Computed values

crystal, case, method, remark, solute-induced increase in specific grain boundary resistance [fΩ m²], resistance–area product (RA) [fΩ m²], 1 − T̄ (T̄ = mean electron transmission probability) [%], Landauer G/A [×10¹⁵ S/m²]
Cu at the (10-11)[1-210] symmetric tilt boundary in hexagonal close-packed Ru, "substitutional solute on the Ru site, 2.53 atoms nm⁻²", r2SCAN + Landauer transport, this method missed its lab check on pure metals' clean boundaries; may not be converged, 0.193, 0.478, 43.7, 0.9146
N at the Σ11 (113)[1-10] symmetric tilt grain boundary in bcc Mo, "interstitial, 3.04 solute atoms per nm²", LAK + Landauer transport, the same calculation in r2SCAN missed its lab check on pure metals' clean boundaries; may not be converged, 0.090, 1.00, 54.1, 0.5403
"ruthenium at a Σ5 coincidence-site-lattice symmetric tilt boundary in fcc Cu, (310) plane and [001] tilt axis", "substitutional solute on the Cu site, 2.47 atoms nm⁻²", PBEsol + Landauer transport, the same calculation in r2SCAN missed its lab check on pure metals' clean boundaries; what a magnetic solute adds depends strongly on the functional; the functionals differ on the solute's moment; may not be converged; its magnetic state is unsure, 0.295, 0.446, 33.8, 0.7590